Simulation summary

Task: estimate the r2SCAN result for AgMgBaAs2 (#119).
Answer: real part of the dielectric function at 633 nm 5.7 and imaginary part of the dielectric constant at a wavelength of 633 nm 6.3

Q: What does r2SCAN give for Ag2HP3O9 (#2)?
A: The splitting of the top two valence bands is 0.01 eV.